First-principles data

Q: What does HSE06 hybrid DFT give for the (001) monoclinic Ga₃Co₄Hf₂ surface in C2/m (7.8 Å film) (remark: doubtful)?
A: The work function is 4.75 eV.

Q: What does HSE06 hybrid DFT give for rhombohedral Sn₂Cu₉Mg in R-3m?
A: The density of states within about 0.4 eV of the Fermi level is 0.270 states/eV per atom.

Q: What does PBEsol+SOC give for trigonal RuBaSbO₆ in P312 (remark: doubtful: the moment doesn't fit the electron count, so bands are partly filled on this k-mesh)?
A: The largest spin moment on one atom is 1.867 μB and the largest orbital moment on one atom, in size is 0.036 μB.

Q: What does DFT (PBEsol) give for the (100) tetragonal PtEuGe₃ surface in I4mm (8.9 Å film)?
A: The net moment is 1.36 μB per atom.

Q: What does HSE06 hybrid DFT give for a neutral Nb monovacancy (VNb) (site 1 of 3) in trigonal ordered HfTa₀.₅Nb₁.₅N₃ in P3m1 (48-atom cell, from the pure elements) (remark: doubtful: it includes the strain energy of another functional's geometry)?
A: The defect formation energy is 3.25 eV.

Task: estimate the r2SCAN meta-GGA result for P substituting for O (site 1 of 3) in Mg5ZnO6 in R32 (1 in 24).
Answer: lattice constant a 6.072 Å, lattice constant c 12.96 Å, mean distance from the doped site to its 5 nearest neighbours 2.346 Å and change in volume per atom 4.037 %

Task: estimate the vdW-DF-cx result for rhombohedral TlRbI₂ in R-3m.
Answer: theoretical widest gap near the Fermi level 3.111 eV and theoretical gap between filled and empty levels 3.111 eV

Q: What does HSE06 hybrid DFT give for the (11-20) hexagonal PdPt surface in P-6m2 (4.1 Å film)?
A: The work function is 4.66 eV.

Task: estimate the r2SCAN meta-GGA result for Ag on the Mg site (AgMg) in tetragonal PtLaMg in P4/nmm (1 in 8).
Answer: lattice constant a 4.197 Å, lattice constant c 8.001 Å, mean distance from the doped site to its 8 nearest neighbours 2.920 Å and change in volume per atom -0.376 %

Task: estimate the HSE06 hybrid DFT result for a neutral Y antisite on the Sb site (YSb) (site 2 of 3) in monoclinic Y₆AsSb₅ in C2/m (36-atom cell).
Answer: density of states within about 0.4 eV of the Fermi level 0.271 states/eV per atom

Task: estimate the TPSS result for orthorhombic W₃SeS in Cmcm (remark: doubtful: it includes the strain energy of another functional's geometry).
Answer: energy of mixing from W3S2 and W3Se2 in the I4/mmm structure 5.068 meV/atom

Task: estimate the HSE06 hybrid DFT result for the (010) orthorhombic AgNaN₂O₄ surface in Fdd2 (8.3 Å film).
Answer: surface energy 0.16 J/m²

Task: estimate the DFT (PBEsol) result for the (101) surface of V3Ni2 in I4/mmm (9.9 Å film).
Answer: density of states within about 0.2 eV of the Fermi level 1.231 states/eV per atom

Task: estimate the r2SCAN+rVV10 result for monoclinic ordered PbS₀.₅Se₀.₂₅Te₀.₂₅ in Pm.
Answer: lattice constant a 4.402 Å, lattice constant b 4.340 Å and lattice constant c 12.32 Å

Task: estimate the r2SCAN meta-GGA result for the (110) surface of Nb8Au in I4/mmm (6.8 Å film).
Answer: mean distance to the nearest neighbour 2.786 Å, distance between the film's outermost nuclei 4.621 Å and shortest distance between two atoms 2.765 Å

Task: estimate the r2SCAN meta-GGA result for the (100) tetragonal AgAuMg₂Ba surface in I4mm (6.7 Å film).
Answer: density of states within about 0.2 eV of the Fermi level 0.463 states/eV per atom

Q: What does r2SCAN+rVV10 give for In on the Ge site (InGe) (site 2 of 3) in monoclinic Ge₅Te₆ in C2/m (1 in 15)?
A: The lattice constant a is 7.063 Å, the lattice constant b is 4.079 Å, the lattice constant c is 21.07 Å, the mean distance from the doped site to its 6 nearest neighbours is 2.971 Å and the change in volume per atom is 1.107 %.

Q: What does HSE06 hybrid DFT give for the (100) tetragonal MnSr₂O₃F surface in P4/nmm (3.8 Å film) (remark: not the ground state)?
A: The ionization potential is 4.89 eV.

Task: estimate the DFT (PBEsol) result for the (001) cubic NbPbF₆ surface in Fm-3m (8.8 Å film).
Answer: work function 3.22 eV

Task: estimate the r2SCAN meta-GGA result for Mo on the vanadium site (Mo(V)) in γ-VH₂ in Fm-3m (1 in 16).
Answer: density of states within about 0.4 eV of the Fermi level 0.502 states/eV per atom

Q: What does GAM give for the (0001) trigonal Pd₆La₂B surface in P-3m1 (21.2 Å film)?
A: The density of states within about 0.2 eV of the Fermi level is 0.422 states/eV per atom.

Task: estimate the PET-OMAD-S (machine-learned potential) result for tetragonal Ir₅Ti₄Sc in P4/mmm.
Answer: lowest optical phonon at the zone centre (negative if imaginary) 41.54 cm⁻¹

Q: What does EAM (force field) give for the (101) tetragonal Cu₉Ag surface in P4/mmm (5.1 Å film)?
A: The surface energy is 1.38 J/m².

When bulk VOCl (Pmmn) is measured, the band gap is 2.0 eV (bulk).
Q: What does HSE06 hybrid DFT give for a freestanding sheet of orthorhombic VOCl in Pmmn (2 layers)?
A: The theoretical band gap is 2.43 eV.

Q: What does HISS give for orthorhombic MoV₅ in Cmmm (remark: doubtful: it relaxed to a cell whose proportions differ from the given one's by over 8%)?
A: The theoretical band gap is 0.00 eV.

Task: estimate the rMS-RPBEl result for the (010) orthorhombic Pd₅Rh surface in Cmmm (11.6 Å film).
Answer: density of states within about 0.2 eV of the Fermi level 1.919 states/eV per atom

Task: estimate the r2SCAN-L result for Sn on the Pd site (SnPd) (4-fold site) in trigonal Pd₂Si in P31m (1 in 18) (remark: doubtful: it includes the strain energy of another functional's geometry).
Answer: substitution energy 3.12 eV

Q: What does HSE06 hybrid DFT give for In on the Ge site (InGe) (site 2 of 2) in tetragonal PtLa₈Ge₅ in I-4 (1 in 10)?
A: The theoretical gap between filled and empty levels is 0.000 eV.

Task: estimate the DFT (PBEsol) result for the (110) orthorhombic Fr₂Te₃ surface in Cmc2₁ (13.9 Å film).
Answer: electron affinity 3.28 eV

Q: What does HSE06 hybrid DFT give for Si on the As site (SiAs) in orthorhombic Ga₄NPAs₂ in Amm2 (1 in 8)?
A: The substitution energy is 1.74 eV.

Task: estimate the r2SCAN+D3(BJ)-ATM result for the (001) monoclinic CdFrI₃ surface in C2/m (6.1 Å film).
Answer: electron affinity 2.43 eV

Task: estimate the PBEsol+D3(BJ) result for a freestanding sheet of rhombohedral Bi₂S₂Te in R-3m (2 layers).
Answer: electron affinity 4.89 eV